First-principles data

r2SCAN meta-GGA run on tetragonal Ac2O4Zn in I4/mmm finished: m*_DOS,e = 0.51 mₑ, electron effective mass in the lightest direction = 0.44 mₑ, effective electron mass mn* in the direction of largest mass = 0.72 mₑ, vertical energy gap from the conduction band edge to the next band up = 1.51 eV, valence-band DOS effective mass = 2.10 mₑ, hole effective mass in the lightest direction = 0.48 mₑ
r2SCAN meta-GGA run on cubic Nb2O7Sn2 in Fd-3m finished: m*_DOS,e = 1.59 mₑ, electron effective mass in the lightest direction = 1.11 mₑ, effective electron mass mn* in the direction of largest mass = 1.11 mₑ, vertical energy gap from the conduction band edge to the next band up = 0.00 eV, valence-band DOS effective mass = 11.22 mₑ, hole effective mass in the lightest direction = 4.59 mₑ
r2SCAN meta-GGA run on Ga4Al2O9 in C2/m finished: m*_DOS,e = 0.32 mₑ, electron effective mass in the lightest direction = 0.30 mₑ, effective electron mass mn* in the direction of largest mass = 0.34 mₑ, vertical energy gap from the conduction band edge to the next band up = 2.65 eV, valence-band DOS effective mass = 5.80 mₑ, hole effective mass in the lightest direction = 2.45 mₑ
r2SCAN meta-GGA run on rock-salt CaTe in Fm-3m finished: m*_DOS,e = 0.97 mₑ, electron effective mass in the lightest direction = 0.37 mₑ, effective electron mass mn* in the direction of largest mass = 0.37 mₑ, vertical energy gap from the conduction band edge to the next band up = 2.09 eV, valence-band DOS effective mass = 1.161 mₑ, hole effective mass in the lightest direction = 0.611 mₑ
r2SCAN meta-GGA run on Hg3(BO3)2 in R-3c finished: m*_DOS,e = 1.35 mₑ, electron effective mass in the lightest direction = 1.02 mₑ, effective electron mass mn* in the direction of largest mass = 2.15 mₑ, vertical energy gap from the conduction band edge to the next band up = 1.86 eV, valence-band DOS effective mass = 19.30 mₑ, hole effective mass in the lightest direction = 3.46 mₑ
r2SCAN+rVV10 run on cotunnite-type lead bromide in Pnma finished: m*_DOS,e = 0.98 mₑ, electron effective mass in the lightest direction = 0.30 mₑ, effective electron mass mn* in the direction of largest mass = 2.03 mₑ, vertical energy gap from the conduction band edge to the next band up = 0.66 eV, valence-band DOS effective mass = 1.61 mₑ, hole effective mass in the lightest direction = 0.90 mₑ
r2SCAN meta-GGA run on cubic lanthanum stannate in Fd-3m finished: m*_DOS,e = 0.36 mₑ, electron effective mass in the lightest direction = 0.37 mₑ, effective electron mass mn* in the direction of largest mass = 0.37 mₑ, vertical energy gap from the conduction band edge to the next band up = 1.87 eV, valence-band DOS effective mass = 4.34 mₑ, hole effective mass in the lightest direction = 1.97 mₑ
r2SCAN+rVV10 run on monoclinic Cd5Cl2Te4 in C2/c finished: m*_DOS,e = 0.13 mₑ, electron effective mass in the lightest direction = 0.13 mₑ, effective electron mass mn* in the direction of largest mass = 0.16 mₑ, vertical energy gap from the conduction band edge to the next band up = 0.50 eV, valence-band DOS effective mass = 2.27 mₑ, hole effective mass in the lightest direction = 0.55 mₑ
r2SCAN meta-GGA run on cubic spinel zinc germanate finished: m*_DOS,e = 0.26 mₑ, electron effective mass in the lightest direction = 0.27 mₑ, effective electron mass mn* in the direction of largest mass = 0.27 mₑ, vertical energy gap from the conduction band edge to the next band up = 1.92 eV, valence-band DOS effective mass = 5.10 mₑ, hole effective mass in the lightest direction = 2.31 mₑ
r2SCAN meta-GGA run on Li8CeO6 in R-3 (remark: or more) finished: m*_DOS,e = 50.00 mₑ, electron effective mass in the lightest direction = 50 mₑ, effective electron mass mn* in the direction of largest mass = 50 mₑ
r2SCAN meta-GGA run on orthorhombic antimonyl iodide in Cmce finished: m*_DOS,e = 0.84 mₑ, electron effective mass in the lightest direction = 0.24 mₑ, effective electron mass mn* in the direction of largest mass = 15.24 mₑ, vertical energy gap from the conduction band edge to the next band up = 0.02 eV, valence-band DOS effective mass = 3.58 mₑ, hole effective mass in the lightest direction = 0.39 mₑ
r2SCAN meta-GGA run on monoclinic antimony telluroiodide in C2/m finished: m*_DOS,e = 0.47 mₑ, electron effective mass in the lightest direction = 0.20 mₑ, effective electron mass mn* in the direction of largest mass = 0.76 mₑ, vertical energy gap from the conduction band edge to the next band up = 0.84 eV, hole density-of-states effective mass (r2SCAN) = 1.16 mₑ, hole effective mass in the lightest direction = 0.53 mₑ
r2SCAN+rVV10 run on orthorhombic calcium hafnium sulfide in Cmcm finished: m*_DOS,e = 0.52 mₑ, electron effective mass in the lightest direction = 0.22 mₑ, effective electron mass mn* in the direction of largest mass = 1.09 mₑ, vertical energy gap from the conduction band edge to the next band up = 0.59 eV, valence-band DOS effective mass = 0.52 mₑ, hole effective mass in the lightest direction = 0.34 mₑ
r2SCAN+rVV10 run on orthorhombic Cr2CsNS2 in Pmm2 finished: m*_DOS,e = 3.17 mₑ, electron effective mass in the lightest direction = 0.69 mₑ, effective electron mass mn* in the direction of largest mass = 3.27 mₑ, vertical energy gap from the conduction band edge to the next band up = 0.76 eV, valence-band DOS effective mass = 7.03 mₑ, hole effective mass in the lightest direction = 3.51 mₑ
r2SCAN meta-GGA run on monoclinic GeO3Sn in C2/m finished: m*_DOS,e = 0.88 mₑ, electron effective mass in the lightest direction = 0.45 mₑ, effective electron mass mn* in the direction of largest mass = 1.63 mₑ, vertical energy gap from the conduction band edge to the next band up = 0.96 eV, valence-band DOS effective mass = 0.91 mₑ, hole effective mass in the lightest direction = 0.33 mₑ
r2SCAN+rVV10 run on hexagonal CdNaP in P63/mmc finished: m*_DOS,e = 0.10 mₑ, electron effective mass in the lightest direction = 0.07 mₑ, effective electron mass mn* in the direction of largest mass = 0.25 mₑ, vertical energy gap from the conduction band edge to the next band up = 0.32 eV, valence-band DOS effective mass = 0.93 mₑ, hole effective mass in the lightest direction = 0.28 mₑ